Calculated properties

compound  symmetry  case  functional  remark  calculated minimum vertical band gap [eV]
ScAlN2  P-4m2  -2% biaxial strain in the (001) plane  GW (G₀W₀@HSE06)  doubtful: the pseudopotential, basis or grid may have caused an error  4.773